Simulation summary

| Compound | Symmetry | System | Theory | Remark | Substitution energy E<sub>sub</sub> [eV] |
|---|---|---|---|---|---|
| Ag2 Be1 S4 Si1 | No. 82 | boron on the silicon site, substitution level 1/5 | HSE06 | doubtful: it includes the strain energy of another functional's geometry | 2.48 |
| Cu4 Pd1 | No. 84 | zinc on the copper site (site 2 of 4), substitution level 1/32 | PET-MAD-S 1.6 (machine-learned potential) | - | -0.72 |
| Al2 C5 Hf2 Ti2 | No. 166 | oxygen on the carbon site (5-fold site), substitution level 1/15 | HSE06 | - | -3.69 |
| TaIr2Cu | I4/mmm | Ru substituting for Ir, 1 in 16 | r2SCAN+D3(BJ)-ATM | - | 0.88 |
| ordered Sn<sub>0.25</sub>Ge<sub>0.75</sub>O<sub>2</sub> | No. 10 | selenium on the oxygen site (site 3 of 4), substitution level 1/32 | r2SCAN | - | 6.26 |
| Ag1 Al7 Ca2 | No. 99 | magnesium on the silver site, substitution level 1/4 | r2SCAN+SOC | doubtful | 1.02 |
| Hf3 S5 Se5 Sn2 | No. 156 | gallium on the tin site (site 2 of 2), substitution level 1/6 | PET-OMat-S (machine-learned potential) | doubtful: it includes the strain energy of another functional's geometry | 0.45 |
| ordered Hf<sub>0.5</sub>Ti<sub>2.5</sub>NbN<sub>4</sub> | No. 139 | molybdenum on the titanium site (site 1 of 2), substitution level 1/10 | r2SCAN | - | 3.12 |
| Co1 Mn7 | No. 225 | nickel on the cobalt site, substitution level 1/4 | PBEsol | - | 0.06 |
| Ag2 Cs1 Hf1 Rb1 Se4 | No. 3 | bismuth on the hafnium site, substitution level 1/4 | HSE06 | doubtful: it includes the strain energy of another functional's geometry | 5.20 |
| Y5NiSe4 | I4/m | S substituting for Se, 1 in 12 | PBEsol | - | -0.48 |
| Al1 Co1 Ir1 Ta1 | No. 99 | hafnium on the tantalum site, substitution level 1/8 | r2SCAN+SOC | doubtful: it includes the strain energy of another functional's geometry | -0.22 |
| Fe4 Pd1 Pt1 | No. 216 | gold on the iron site, substitution level 1/16 | PET-OMat-S (machine-learned potential) | - | 0.94 |
| LaPt2B | P3212 | Ba substituting for La, 1 in 9 | PET-OMAD-S (machine-learned potential) | - | 1.67 |
| ordered PbS<sub>0.4</sub>Te<sub>0.6</sub> | No. 12 | arsenic on the tellurium site (site 1 of 2), substitution level 1/9 | PBEsol | - | 1.26 |
| 3R β-CuCNS | - | tungsten on the copper site, substitution level 1/8 | PET-OMat-S (machine-learned potential) | - | 3.75 |
| Co2 Mn1 | No. 227 | iron on the manganese site, substitution level 1/8 | PBEsol | - | 0.02 |
| ordered Mg<sub>0.5</sub>Hg<sub>0.5</sub>Se | No. 122 | gallium on the magnesium site, substitution level 1/10 | PBEsol | - | 1.69 |
| Ba2 Cu1 Ga7 | No. 35 | cadmium on the gallium site (site 2 of 5), substitution level 1/21 | PET-MAD-S 1.6 (machine-learned potential) | - | 0.46 |
| C1 Hf6 | No. 162 | germanium on the carbon site, substitution level 1/4 | r2SCAN | - | 3.07 |
| bridgmanite (MgSiO3) | Pnma | Se substituting for O (4-fold site), 1 in 24 | LDA | doubtful: it includes the strain energy of another functional's geometry | 8.98 |
| Ti4Ni2O | Fd-3m | Mn substituting for Ni, 1 in 8 | PBEsol | - | 0.44 |
| C1 Si11 | No. 156 | boron on the carbon site, substitution level 1/4 | BEEF-vdW | doubtful: it includes the strain energy of another functional's geometry | -0.96 |
| K2 Nb1 O6 Sn1 | No. 225 | vanadium on the niobium site, substitution level 1/4 | r2SCAN | - | 2.16 |